Computed values

MoMn₃Te₈ (space group #166) by BEEF-vdW -> computed band gap 0.00 eV
CsInBiH (space group P3m1), +2% biaxial strain in the (0001) plane by sX-LDA (remark: doubtful: the gap is so narrow that the bands may be crossed or inverted) -> computed band gap 0.05 eV
Cs₂OsCl₂Br₄ (space group #139) by GGA-PBEsol -> computed band gap 0.00 eV
Pt₅Au (space group #123) by WC+SOC -> computed band gap 0.00 eV
Pd8Te (space group I4/mmm), +0.75% uniaxial strain along [110] by BEEF-vdW -> computed band gap 0.00 eV
Li₂MoSe₄ (space group #227) by TASK -> computed band gap 0.81 eV
HfAuGeSi (space group #129) by HSE -> computed band gap 0.00 eV
Rb2NaTa3O9 (space group P-3m1), on the lattice of K2NaTa3O9 by HSE -> computed band gap 3.54 eV
TaNb₃Ni₂Si₄ (space group #8) by GGA-PBEsol -> computed band gap 0.00 eV
C₇H₃ClN₂O₂ (space group #2), +2.25% biaxial strain parallel to (001) by DD-RSH-CAM -> computed band gap 5.86 eV
RbNaPb₂Bi₂ (space group #156) by sX-LDA -> computed band gap 0.00 eV
C₂₆H₂₆S₂ (space group #2), at p = 1 GPa by r2SCAN+D3(BJ) -> computed band gap 2.44 eV
RbHgTlCl₆ (space group #149) by HSE12s -> computed band gap 3.47 eV
yttrium dicarbide (YC₂) (space group #15) by rMS-RPBEl -> computed band gap 0.00 eV; vs lab value: YC2 (CaC2 type (C11a), body-centred tetragonal, I4/mmm): band gap = 0 eV (a metal, no gap)
Pt₂Ni₃Al₅ (space group #12), +3% biaxial strain parallel to (001) by HSE -> computed band gap 0.00 eV
ScCr₄C₄ (space group #87), uniaxial strain ε = -0.5% along [110] by GGA-PBEsol -> computed band gap 0.00 eV
Mn₃Cu₂Zn₃ (space group #71) by TM -> computed band gap 0.00 eV
CsNaBr₂ (space group #129), in the unit cell of CsAgBr₂ by HSE12s -> computed band gap 5.31 eV
TiWO₅ (space group #38), (010)-plane biaxial strain: -3%, cell clamped out of plane by r²SCAN -> computed band gap 0.00 eV
RbFeCl₃ (space group #221) by PBEsol+DMFT -> computed band gap 4.14 eV
InGaSSe (space group #160), (0001)-plane biaxial strain: +1.6%, cell clamped out of plane by GW (G0W0 from r2SCAN) -> computed band gap 1.49 eV
GdCu₂O₄ (space group #88) by r²SCAN (remark: doubtful: the cell's symmetry or starting geometry may have kept it from a lower structure) -> computed band gap 0.00 eV
SbO₂IF₈ (space group #14), at p = 2 GPa by HSE06+D3(BJ) -> computed band gap 4.97 eV
ZrSeTe (space group #156), -2.4% biaxial strain parallel to (0001) by HSE -> computed band gap 0.00 eV
Ba₂PtNiO₆ (space group #225) by HSE12 -> computed band gap 0.00 eV
Y2BiO2 (space group I4/mmm) by rMS-RPBEl -> computed band gap 0.00 eV; vs lab value: band gap = 0 eV (a metal, no gap)
Ba4Mg3Zn (space group P4/mmm), +2.4% biaxial strain in the (001) plane by HSE -> computed band gap 0.00 eV
Ag₆Sn (space group #166) by HSE -> computed band gap 0.00 eV
Ta₂Ir₅RuGe₄ (space group #139), +2.4% biaxial strain parallel to (001) by HSE -> computed band gap 0.00 eV
indium oxide (In₂O₃) (space group #36), -1.5% biaxial strain parallel to (001) by TASK -> computed band gap 2.79 eV; vs lab value: unstrained In2O3 (cubic, Ia-3): band gap = 2.8 eV
CsLaTi₂O₆ (space group #123) by GGA-PBEsol -> computed band gap 1.61 eV
La2PdPtGe2N2 (space group P-4m2) by r²SCAN -> computed band gap 0.00 eV